r2SCAN gives Ag substituting for Cu at the Σ5 (310)[001] symmetric tilt grain boundary in θ-CuAl$_2$ (lowest-energy site, one solute atom per 0.91 nm²) a shortest Ag-Cu distance from the solute of 2.46 Å, a shortest Ag-Al distance from the solute of 2.62 Å, a Bader charge of the Ag solute of -2.08 e and a Voronoi volume of the Ag solute of 13.8 Å³.